DFT results

We ran r2SCAN meta-GGA on Sr4RuN4 (C2/c) and found that its density ρ is 5.061 g/cm3, its ⟨d_NN⟩ is 2.198 Å, its lattice parameter a is 6.658 Å, its b-axis length is 12.18 Å, its unit-cell edge length c is 8.564 Å and its β (conventional cell) is 106.4 deg.
When Na4Sn2Se3STe2 (#1) is calculated with r2SCAN meta-GGA, the static relative permittivity is 7.2.
We ran PET-MAD-S 1.6 (machine-learned potential) on CaPdN (#123) and found that its formation energy from the elements is -0.65 eV per atom.
We ran r2SCAN meta-GGA on Cd5S2Se3 (R3m) (-1% biaxial strain in the (0001) plane) and found that its cell volume per atom is 27.1 Å³/atom.
We ran DFT (PBEsol) on SnIrF6 (#148) (in the PbIrF6 lattice) and found that its theoretical bandgap is 0.00 eV.
When GdSH (#194) is calculated with HSE06 hybrid DFT, the formation energy from the elements is -1.68 eV per atom.
When Ag2ZnSiS2Se2 (C2) is calculated with r2SCAN meta-GGA (remark: without LO-TO splitting), the highest Γ-point phonon frequency is 492 cm⁻¹.
When Mn4GaAl (Cmmm) is calculated with HSE06 hybrid DFT, the cell volume per atom is 11.3 Å³/atom.
We ran DFT (PBEsol) on BSi2Sb (I-42d) (remark: without LO-TO splitting) and found that its highest Γ-point phonon frequency is 704 cm⁻¹.
We ran DFT (PBEsol) on Ba3AlO4F (#140) and found that its minimum optical phonon frequency ω_min at the Γ point (imaginary modes negative) is 35.74 cm⁻¹.
When ordered GaAs0.5Sb0.5 (#25) (in the Al2AsSb lattice) is calculated with M06-SX, the theoretical smallest valence-to-conduction band gap at the same k-point is 0.553 eV. Experimentally, unstrained GaAs0.5Sb0.5 (alloy, F-43m) has a band gap of 0.81 eV.
We ran HSE12 on Na4Be4AsP3 (#44) and found that its minimum optical phonon frequency ω_min at the Γ point (imaginary modes negative) is 88.71 cm⁻¹.
We ran DFT (PBEsol) on ordered Hg0.6Zn0.4Te (#119) ([001] axis strained uniaxially by +1.2%) (remark: without LO-TO splitting) and found that its highest Γ-point phonon frequency is 179 cm⁻¹.
We ran HSE03 on HfZrNbTe6 (#156) and found that its theoretical bandgap is 0.00 eV.
We ran MACE-MPA-0 (machine-learned potential) on ZnIn2GeO6 (#146) and found that its polycrystalline shear modulus in the Voigt-Reuss-Hill approximation is 53.56 GPa, its Young's modulus E in the Hill approximation is 136.1 GPa, its single-crystal elastic constant C11 is 230.7 GPa, its single-crystal elastic constant C12 is 99.33 GPa, its single-crystal elastic constant C13 is 32.68 GPa and its single-crystal elastic constant C33 is 144.5 GPa.
We ran SevenNet-l3i5+D3(BJ) (machine-learned potential) on SeP2O6F2 (#147) and found that its formation energy from the elements is -1.76 eV per atom.